Simulation summary

At the r2SCAN meta-GGA level, α-tin monosulfide (external pressure of 4 GPa) (remark: without LO-TO splitting) shows a highest zone-center phonon frequency of 297 cm-1.

At the DFT (PBEsol) level, CaZr2TeO8 [Cmmm] shows a bulk modulus of 176 GPa.

At the DFT-LDA level, TiRu2Sn [Fm-3m] (on the lattice of ZrRu2Sn) (remark: without LO-TO splitting) shows a highest zone-center phonon frequency of 195 cm-1.

According to HSEsol, AgCuSn2 [P4/mmm] (remark: without LO-TO splitting) has a highest zone-center phonon frequency of 121 cm-1.